Cu2HfTe3 (C2/m)
functional: DFT (r2SCAN)
NN Cu–Te separation: 2.57 Å
NN Hf–Te separation: 2.74 Å

ScO2 (C2/m)
functional: DFT (r2SCAN)
1D u_rms(Sc) at 298 K: 0.059 Å
1D u_rms(O) at 298 K: 0.068 Å